Formula; Symmetry; Case; Method; Remark; Result; experimental value
WMoS3Se; -; neutral sulfur-on-tungsten antisite defect (SW) in a sheet, calculated in a cell of 36 atoms; HSE12; doubtful; ionisation energy 5.9 eV; -
NaCl-type SnSe; -; neutral vacant tin site (VSn), 32-atom supercell, Sn-rich conditions; r2SCAN; doubtful; energy of formation 0.6 eV; -
Cs2SrCdCl6; Fm-3m; neutral Sr vacancy, 40-atom cell; BLYP; -; "total magnetization of the cell 2 Bohr magnetons; highest spin magnetic moment among all atomic sites 0.155 Bohr magnetons"; -
intermetallic MgAu3Zn4; C2/m; -; PBEsol; -; electronic density of states near the Fermi level (within about 0.2 eV) 0.228 states/eV per atom; -
Ta2W2S3Se5; P3m1; neutral vacant sulfur site (VS) (site 2 of 3), 36-atom supercell, elemental reference states; optB88-vdW; doubtful: it includes the strain energy of another functional's geometry; energy of formation 3.9 eV; -
lanthanum platinum germanide (LaPtGe2); P2_1/m; -; HSE06; -; electronic density of states near the Fermi level (within about 0.4 eV) 0.315 states/eV per atom; -
In4GaAsSb4; R3m; -; MVS; -; electronic density of states near the Fermi level (within about 0.4 eV) 0.010 states/eV per atom; -
strontium calcium iridium oxide (Sr3CaIrO6); R-3c; oxygen-site phosphorus (PO), site fraction 1/24; r2SCAN; -; "lattice constant a 9.808 Å; c-axis lattice parameter 11.59 Å; average distance from the dopant site to its nearest neighbor 2.197 Å; ΔV_atom/V_atom 2.846 %"; -
intermetallic RuFe2Al3 (110) surface; P4/mmm; d_slab = 6.2 Å; PBEsol; -; "electronic density of states near the Fermi level (within about 0.2 eV) 1.044 states/eV per atom; DOS spin polarization near EF -56.99 %; highest spin magnetic moment among all atomic sites 1.998 Bohr magnetons"; -
intermetallic BaIrNiZn; R3m; -; BEEF-vdW; -; "electronic density of states near the Fermi level (within about 0.2 eV) 0.563 states/eV per atom; Fermi-surface average of vF 3.629 10⁵ m/s"; -
chromium tungsten nitride (CrWN2); Cm; nitrogen-site hydrogen (HN) (site 2 of 2), site fraction 1/16; HSE06; doubtful: the cell isn't fully relaxed; "electronic density of states near the Fermi level (within about 0.4 eV) 0.092 states/eV per atom; total magnetization of the cell 0.000 Bohr magnetons; highest spin magnetic moment among all atomic sites 3.152 Bohr magnetons"; -
SnSiGe2; Pmc2_1; neutral vacant germanium site (VGe) (site 1 of 2), calculated in a cell of 32 atoms; optPBE-vdW; doubtful; "total magnetization of the cell 0.472 Bohr magnetons; highest spin magnetic moment among all atomic sites 0.095 Bohr magnetons"; -
PbVAsO6 (11-20) surface; P312; d_slab = 7.5 Å; PBEsol; -; ionisation energy 6.9 eV; -
Cd4HgS4Se (11-20) surface; R3m; d_slab = 8.3 Å; HISS+SOC; -; electron affinity χ 4.1 eV; -
tetragonal WO3; P4/ncc; -; MGGAC; -; "computed largest Eg near the Fermi energy 1.701 eV; computed HOMO-LUMO gap 1.701 eV"; WO3 (phase not stated): band gap 2.7 eV (indirect, approximate)
ZnIn4P4S (11-20) surface; R3m; d_slab = 4.1 Å; HSE06; -; computed minimum direct band gap 2.557 eV; -
ErPdAsP; P4/nmm; -; PBEsol; -; "lattice constant a 3.889 Å; c-axis lattice parameter 9.464 Å; D_calc 8.806 g cm⁻³; average distance from each atom to its closest neighbor 2.647 Å; shortest nearest-neighbor distance 2.459 Å"; -
HfTi4C2N3 (001) surface; C2/m; d_slab = 14.5 Å; r²SCAN+SOC; -; electronic density of states near the Fermi level (within about 0.2 eV) 0.308 states/eV per atom; -
PbCdBr2I2; C2/m; neutral bromine-on-iodine antisite defect (BrI), calculated in a cell of 36 atoms; B3PW91; -; "computed largest Eg near the Fermi energy 3.778 eV; computed HOMO-LUMO gap 3.778 eV"; -
iron nickel silicide (FeNi14Si); P4/mmm; -; optPBE-vdW; -; "electronic density of states near the Fermi level (within about 0.4 eV) 1.320 states/eV per atom; DOS spin polarization near EF -44.13 %; highest spin magnetic moment among all atomic sites 2.714 Bohr magnetons"; -
intermetallic Mn2Pd3Au6; C2/m; -; LDA; -; net spin moment 0.8 Bohr magnetons per atom; -
intermetallic Ti2Ta2Zn (100) surface; Fmmm; d_slab = 5.2 Å; r²SCAN+SOC; -; workfunction 3.7 eV; -
intermetallic W3Ag; Pm-3m; tungsten-site niobium (NbW), site fraction 1/24; r2SCAN; -; electronic density of states near the Fermi level (within about 0.4 eV) 0.571 states/eV per atom; -
intermetallic Cu7Zn; Fm-3m; neutral copper-on-zinc antisite defect (CuZn), calculated in a cell of 32 atoms; r²SCAN+D3(BJ); -; electronic density of states near the Fermi level (within about 0.4 eV) 0.278 states/eV per atom; -
W3SnS4Se4; Pm; neutral vacant selenium site (VSe) (site 1 of 4), calculated in a cell of 24 atoms; rVV10; -; electronic density of states near the Fermi level (within about 0.4 eV) 0.213 states/eV per atom; -
IrRh2; -; (001) film, about 11 Å thick; LDA; -; electronic density of states near the Fermi level (within about 0.2 eV) 1.289 states/eV per atom; -
zirconium titanium telluride (ZrTiTe4); P2/m; neutral vacant tellurium site (VTe) (next to 2 Ti and 1 Zr), 24-atom supercell, elemental reference states; MACE-MPA-0 (machine-learned potential); doubtful: it includes the strain energy of another functional's geometry; energy of formation 1.6 eV; -
Nb8W2Mo; C2/m; (100) surface, 11.5 Å film; PBEsol; -; computed band gap 0.0 eV; -
intermetallic MgPt2Ga; I4/mmm; magnesium-site cadmium (CdMg), site fraction 1/8; PBEsol; -; substitution energy E_sub 1.4 eV; -
PtCu2; I41/amd; (110) surface, 7.8 Å film; PBEsol; -; workfunction 4.9 eV; -
Na5NpO6; C2/m; neutral O vacancy (site 2 of 2), 36-atom cell; LDA+U; -; computed HOMO-LUMO gap 1.381 eV; -
BaCa4Te5; C2/m; (100) surface, 13.1 Å film; PBEsol+D3; doubtful: it includes the strain energy of another functional's geometry; surface formation energy 0.9 J/m^2; -